Computed values

## oxygen vacancy close to the Si(001)–SiO$_2$ interface in structural model 3, 0.9 Å into the Si from interface 1, total charge 0, reaction: Si-Si + H2O → Si-OH + H-Si
r²SCAN + transition-state theory with a kT/h prefactor results
remark: one path at one site in one model; the bonds that change differ from those named; the reactants have a lower arrangement; not checked against measurements
log10(k$_f$/s⁻¹) with zero-point energy correction at 125 °C: 9.4
log10(k$_f$/s⁻¹) with zero-point energy correction at 400 °C: 11.1

## normal C-O bond close to the 4H-SiC(1$\bar{1}$00)/SiO$_2$ interface, 0.4 Å into the amorphous SiO2 from interface 1, total charge 0, reaction: C-O + H2O → C-OH + H-O
HSE06 + transition-state theory with a kT/h prefactor results
remark: one path at one site in one model; may include a change elsewhere in the stack; more than one step, with one saddle converged; the reactants have a lower arrangement; not checked against measurements
log10(k$_f$/s⁻¹) with zero-point energy correction at 125 °C: -13.2
log10(k$_f$/s⁻¹) with zero-point energy correction at 400 °C: -2.3